According to r2SCAN+rVV10, MoW<sub>3</sub>Te<sub>2</sub>Se<sub>2</sub>S<sub>4</sub> (P3m1) has a reflectance at 450 nm of 44 %, a reflectance at 550 nm of 41 %, a reflectance at 633 nm of 39 % and a reflectance at 650 nm of 39 %. At the DFT-r2SCAN level, GaSc<sub>4</sub>GeN (Cmcm) shows a 11 component of the elastic stiffness tensor in Voigt notation of 210 GPa, a 12 component of the elastic stiffness tensor in Voigt notation of 43.0 GPa, a 13 component of the elastic stiffness tensor in Voigt notation of 57.5 GPa, a 22 component of the elastic stiffness tensor in Voigt notation of 195 GPa, a 23 component of the elastic stiffness tensor in Voigt notation of 42.7 GPa and a 33 component of the elastic stiffness tensor in Voigt notation of 210 GPa. At the DFT-r2SCAN level, YHfB4 (P6/mmm) shows a density of states at the Fermi energy of 0.21 per eV per atom. At the DFT-r2SCAN level, RuSrSbO<sub>6</sub> (P312) shows an electron mass m* in the basal (ab) plane of 2.1 m0. According to DFT-r2SCAN, Hf<sub>2</sub>ON<sub>2</sub> (C2/m) has a ΔH<sub>f</sub> of -2.39 eV per atom. At the DFT-r2SCAN level, Pt<sub>3</sub>FeTi (C2/c) shows a ΔH<sub>f</sub> of -0.68 eV per atom. According to DFT-r2SCAN, MoCa<sub>3</sub>O<sub>6</sub> (C2/m) has a 44 component of the elastic stiffness tensor in Voigt notation of 85.5 GPa, a 55 component of the elastic stiffness tensor in Voigt notation of 64.0 GPa, a 66 component of the elastic stiffness tensor in Voigt notation of 20.9 GPa, a 15 component of the elastic stiffness tensor in Voigt notation of -1.3 GPa, a 25 component of the elastic stiffness tensor in Voigt notation of -10.9 GPa and a 35 component of the elastic stiffness tensor in Voigt notation of -29.2 GPa. According to r2SCAN+U, InMnKF<sub>6</sub> (P-31c) has an average on-site plus induced spin moment μ<sub>s</sub> per Mn of 5 μ_B. According to r2SCAN+U, ULi<sub>2</sub>Br<sub>6</sub> (C2/m) has a valence band effective density of states N<sub>v</sub> at room temperature of 2.9e+20 cm^-3, a ΔE to next VB (same spin) of 0.03 eV and a magnitude of the VBM offset between spin channels of 0.54 eV. At the r2SCAN+rVV10 level, GaBeTlBr<sub>4</sub> (P2<sub>1</sub>/m) shows an energy above the hull (EAH) of 44 meV/atom, a cohesive energy E<sub>c</sub> of 3.10 eV per atom, a calculated density of 5.04 g/cm³ and a formation energy per atom including spin-orbit coupling of -0.895 eV per atom. At the r2SCAN+rVV10 level, NaTl2RuCl6 (Fm-3m) shows a m*<sub>DOS</sub> (electrons) of 1.0 m0, a 300 K effective density of conduction-band states N<sub>C</sub> of 2.5e+19 cm^-3, an energy offset of the next same-spin conduction band of 2.07 eV, a spin splitting between the conduction band edges of 1.22 eV, an effective mass (holes) of 3.1 m0 and a density-of-states mass m<sub>d</sub>* for holes of 5.5 m0. At the r2SCAN+U level, AlFeSr<sub>2</sub>O<sub>6</sub> (P4/mmm) shows a CIELAB lightness L* of 54, a colour parameter a* of -2, a b* of -13 and a colour coordinate C* (CIELAB) of 13. According to DFT-r2SCAN, Yb2LuBiO6 (P21/c) has a mean Bader atomic volume of ytterbium of 13.1 Å^3, a mean Bader atomic volume of lutetium of 11.7 Å^3, a mean Bader atomic volume of bismuth of 17.8 Å^3 and a mean Bader atomic volume of oxygen of 14.3 Å^3. According to r2SCAN+U, W<sub>4</sub>MgO<sub>12</sub> (P1) has an effective electron mass at 20° to the [1−10] direction of 0.62 m0, an effective electron mass at 23° to the [110] direction of 1.4 m0 and an effective electron mass in the c direction of 32 m0. According to r2SCAN+rVV10, SnKSb (P6<sub>3</sub>mc) has a compression modulus of 26 GPa. According to DFT-HSE06, AlCrHf (Imma) has a calculated bandgap energy of 0.00 eV. At the DFT-r2SCAN level, Ga<sub>3</sub>Mn<sub>2</sub>Ti<sub>4</sub>C<sub>3</sub> (C2/c) shows a net magnetization of 0.43 μB/atom. At the r2SCAN+rVV10 level, AlAgP<sub>2</sub>S<sub>6</sub> (C2) shows a number of electrons in occupied 4d states per Ag atom of 9.9, an occupied Ag 4d band centre relative to the VBM of -2.98 eV, a number of electrons in occupied 3p states per Al atom of 1.7, a number of electrons in occupied 3p states per P atom of 2.9, a number of electrons in occupied 3p states per S atom of 4.5 and an occupied S 3p band centre relative to the VBM of -3.28 eV. According to DFT-r2SCAN, IrRhBa<sub>2</sub>O<sub>6</sub> (C2/m) has a ΔH<sub>f</sub> of -1.85 eV per atom. At the DFT-r2SCAN level, Ir<sub>3</sub>Sc<sub>4</sub> (R-3m) shows a compression modulus of 137 GPa. According to r2SCAN+rVV10, OsRb<sub>2</sub>Cl<sub>6</sub> (I4/mmm) has an AFM ordering temperature (T<sub>N</sub>) of 63 K, a mean-field estimate of the ordering temperature of 82 K, a Weiss temperature θ<sub>W</sub> of -82 K, a spin-wave bandwidth of 21 meV, a spin-wave velocity v<sub>sw</sub> (maximum) of 15 km/s and a lowest magnon velocity of 11 km/s. According to DFT-r2SCAN, AlAu<sub>4</sub>Mg<sub>2</sub>Sc (R-3m) has a Fermi-level DOS including spin-orbit effects of 0.36 per eV per atom. According to DFT-r2SCAN, MnMgB<sub>14</sub> (Imma) has a cell volume per atom of 7.8 Å³/atom. According to DFT-r2SCAN, CuRhGe (P4/nmm) has a ΔH<sub>f</sub> of -0.32 eV per atom.